DFT results

Co(0001) (clean surface), surface Co atom (bonded to H and 9 Co, and to Al of the adsorbate; level with the adsorbate-free surface's top heavy atom) beside the adsorbed product of the step AlHMe2 → AlMe2* + H*, coverage 1.19 per nm² by r²SCAN on r²SCAN+rVV10 geometries (remark: the product may have lower forms) => Bader charge of Co (ground state) -0.26 e, Bader charge of Co (with the core hole, counting its charge) -0.27 e, local spin moment of Co (ground state) 1.60 μB, local spin moment of Co (with the core hole) 0.32 μB